First-principles data

BaLa2Se3 (P-3m1)
functional: optB88-vdW
volume: 31.0 Å³/atom

Mg$_4$KP$_3$ (P4/mmm)
functional: DFT-r2SCAN
remark: doubtful
hole mass (harmonic mean over directions): 0.781 m_e

AgAu$_2$Cu$_2$ (C2/c), +1.5% (001) biaxial strain, out-of-plane dimension fixed
functional: v2-sregTM
density of states within about 0.2 eV of the Fermi level: 0.283 states/eV per atom

PtTa$_7$ (I4/mmm), -1.5% uniaxial deformation along [100], cell otherwise fixed
functional: OFR2
density of states within about 0.2 eV of the Fermi level: 0.691 states/eV per atom